DFT results

At the r2SCAN meta-GGA level, Mg2Ir (space group I4/mmm, no. 139) shows a mean Mg Bader volume of 6.1 Å3 and a mean Ir Bader volume of 37.4 Å3.
At the r2SCAN meta-GGA level, Nb2InB (space group P63/mmc) shows an EFG tensor eigenvalue Vzz for Nb of 4.76 ×10²¹ V/m², an electric field gradient asymmetry η at the niobium nucleus of 0.00, a Nb NQCC (absolute value) of 36.8 MHz, a highest nuclear quadrupole resonance frequency of niobium of 6.14 MHz, an EFG tensor eigenvalue Vzz for In of -21.4 ×10²¹ V/m² and an electric field gradient asymmetry η at the indium nucleus of 0.00.
At the r2SCAN meta-GGA level, CaCrCuAs2 (space group I-4m2) shows an electronic density of states at the Fermi level N(EF) of 0.41 per eV per atom.
At the HSE06 hybrid DFT level, YMnInTe3 (space group Cmcm, no. 63) shows a calculated VBM–CBM gap of 1.47 eV.
At the r2SCAN meta-GGA level, LaAuZn3 (space group I4mm, no. 107) shows a plasma energy of 5.10 eV, a root mean square (RMS) electron velocity on the Fermi surface of 5.42 ×10⁵ m/s, a figure of merit ρ0λ of 11.1 ×10⁻¹⁶ Ω m², a plasma frequency along the direction where it is lowest of 4.50 eV, a highest plasma frequency ωp in any direction of 5.37 eV and a resistivity scaling figure of merit ρλ for the best axis of 9.57 ×10⁻¹⁶ Ω m².
According to r2SCAN meta-GGA, RaPa2N4 (space group Fd-3m, no. 227) has an average electron effective mass of 1.80 m0.
According to r2SCAN+rVV10, Tl2U3S8 (space group C2/m, no. 12) has a net spin moment of 0.15 μB/atom.
At the r2SCAN meta-GGA level, CaRhIrGe2 (space group I-4m2, no. 119) shows a mean atomic volume of 17.9 Å^3/atom.
According to r2SCAN meta-GGA, La4CoZn (space group P-1) has a net spin moment of 0.08 μB/atom.
According to r2SCAN meta-GGA, Hf3Co2Cu3 (space group P-62m, no. 189) has a stiffness coefficient c11 of 213 GPa, a stiffness coefficient c12 of 91.8 GPa, a stiffness coefficient c13 of 115 GPa, a stiffness coefficient c33 of 215 GPa and a stiffness coefficient c44 of 72.7 GPa.
According to r2SCAN + SOC, TlHg3Sb2Br3 (space group Pbcm) has a spin splitting of the valence band of 0.00 meV, a valence-band spin-splitting coefficient α of 0.00 eV Å, a spin-orbit-induced spin splitting in the conduction band of 0.00 meV and a spin-splitting coefficient αCB of 0.00 eV Å.
According to r2SCAN meta-GGA, ScHfRhIr (space group F-43m, no. 216) has an interband contribution to ε2 at 3 eV of 8.3 and an interband contribution to ε2 at 5 eV of 14.
According to r2SCAN meta-GGA, Zr15N16 (space group P-1, no. 2) has a modulus of elasticity in shear of 156 GPa, an E-modulus of 387 GPa, a negative ratio of transverse to axial strain of 0.24, a density ρ of 6.91 g/cm3, a bulk modulus of elasticity of 247 GPa and a universal elastic anisotropy index of 0.18.
According to r2SCAN meta-GGA, MgAgAuAl (space group F-43m, no. 216) has a modulus of elasticity in shear of 34.4 GPa, an E-modulus of 93.0 GPa, a negative ratio of transverse to axial strain of 0.35, a density ρ of 8.88 g/cm3, a bulk modulus of elasticity of 105 GPa and a universal elastic anisotropy index of 3.5.
According to r2SCAN meta-GGA, Rb4KCd3F12 (space group Im-3m) has a mean Rb Bader volume of 27.0 Å3, a mean K Bader volume of 16.2 Å3, a mean Cd Bader volume of 13.4 Å3 and a mean F Bader volume of 16.4 Å3.
According to r2SCAN meta-GGA, Nb2P4O15 (space group P-1, no. 2) has a mean Bader charge on niobium atoms of 2.89 e, a mean Bader charge on phosphorus atoms of 3.92 e and a mean Bader charge on oxygen atoms of -1.43 e.